Computed values

r²SCAN+U predicts that GaVF6 [R-3] has an energy above the convex hull of 0.0 meV per atom and a density of 4.05 g/cm^3.